Computed values

We ran r²SCAN on F on O's site in amorphous InGaZnO4 of low density (5.24 g/cm³) (at an O site originally bonded to Ga at 1.80 Å, Ga at 1.87 Å, Zn at 1.95 Å, Fermi level at the conduction band minimum, against ½F2 and ½O2) (remark: a learned potential made the glass; not checked against measurements; one site in one model) and found that its formation energy (charge +1) is -0.90 eV.
When BHBr/Mo(321) is calculated with optB88-vdW//rev-vdW-DF2 (remark: the same calculation in rev-vdW-DF2 missed its lab check; some starts fell apart, so it may be short-lived), the formation energy (against BH3(g), HBr(g) and H2(g)) is -2.83 eV.
When an O2 molecule at an interstitial site in amorphous InGaZnO with an In:Ga:Zn ratio of 10:1:1 (at a site beside a void where it rests at charge 0 as a triplet O2 molecule, with O bonded to In at 2.54 Å, and O bonded to Zn at 2.39 Å, Fermi level at the conduction band minimum, against O2 gas) is calculated with r²SCAN (remark: a learned potential made the glass; not checked against measurements, and a related check on crystals missed; without dispersion; one site in one model), the formation energy (charge 0) is 0.86 eV, the formation energy (charge -1) is 0.37 eV and the formation energy (charge -2) is 0.41 eV.
We ran optB88-vdW//rev-vdW-DF2 on NH2 on Ru(0001) at an initial Cp coverage of 1.9 nm⁻² (1.59 nm² cell) (remark: the same calculation in rev-vdW-DF2 missed its lab check on clean surfaces) and found that its formation energy (against NH3(g) and H2(g)) is -0.62 eV.
When Ir(cod)Cp adsorbed on Ir(211) (cod: 1,5-cyclooctadiene) is calculated with RPBE//rev-vdW-DF2 (remark: the same calculation in rev-vdW-DF2 missed its lab check), the formation energy (against Ir(cod)Cp(g)) is 0.07 eV and the formation energy (against Ir(s), CH4(g) and H2(g)) is 16.25 eV.
When Cl on O's site in amorphous In-Ga-Zn oxide (In:Ga:Zn = 5:1:3) (at an O site originally bonded to Ga at 1.79 Å, Zn at 1.88 Å, In at 2.10 Å, Fermi level at the conduction band minimum, against ½Cl2 and ½O2) is calculated with HSE06 (relaxed in HSE06) (remark: a learned potential made the glass; not checked against measurements; one site in one model), the formation energy (charge +1) is 1.99 eV.
When a Si vacancy near the interface of SiO2 on 4H-SiC(11-20) (3.8 Å into the 4H-SiC from interface 2, at a site bonded to 4 C, Fermi level at the VBM of 4H-SiC, against Si) is calculated with HISS (remark: one site in one model; not checked against measurements), the formation energy (charge -1) is 10.01 eV, the formation energy (charge -2) is 12.74 eV, the formation energy (charge -3) is 16.00 eV and the formation energy (charge -4) is 19.86 eV.
We ran DD-PBE0 on chlorine incorporated in place of oxygen in an amorphous oxide of In, Ga and Zn in the atomic ratio 2:2:1 (at an O site originally bonded to Ga at 1.82 Å, Ga at 1.86 Å, Zn at 1.95 Å, Fermi level at the conduction band minimum, against ½Cl2 and ½O2) (remark: a learned potential made the glass; not checked against measurements; one site in one model; includes a lasting rearrangement of the glass) and found that its formation energy (charge -1) is 2.67 eV.
We ran HSE on N on O's site in amorphous In-Ga oxide (In:Ga = 3:1) (at an O site originally bonded to Ga at 1.89 Å, Ga at 1.98 Å, In at 2.15 Å, In at 2.45 Å, Fermi level at the conduction band minimum, against ½N2 and ½O2) (remark: a learned potential made the glass; not checked against measurements, and a related check on crystals missed; a single hole may be bound too weakly; one site in one model) and found that its formation energy (charge 0) is 4.77 eV.
We ran HSE on O-site N in amorphous Ga-Zn mixed oxide ([Ga]:[Zn] = 5:1) (at an O site originally bonded to Ga at 1.85 Å, Ga at 1.85 Å, Ga at 1.89 Å, Fermi level at the conduction band minimum, against ½N2 and ½O2) (remark: a learned potential made the glass; not checked against measurements, and a related check on crystals missed; a single hole may be bound too weakly; one site in one model) and found that its formation energy (charge 0) is 4.75 eV.
When a vacant Ge site near the interface between a pseudomorphic Si0.5Ge0.5 layer and its Si(001) substrate (7.8 Å into the Si0.5Ge0.5 from interface 1, at a site bonded to 2 Ge + 2 Si, Fermi level at the VBM of Si0.5Ge0.5, against Ge) is calculated with HISS (remark: one site in one model; not checked against measurements), the formation energy (charge -2) is 5.15 eV.
We ran optB88-vdW//rev-vdW-DF2 on cyclo[C(CC)CCHCHCH]* on Al/Co-terminated CoAl(110) (remark: the same calculation in rev-vdW-DF2 missed its lab check) and found that its formation energy (against CH4(g) and H2(g)) is 8.70 eV.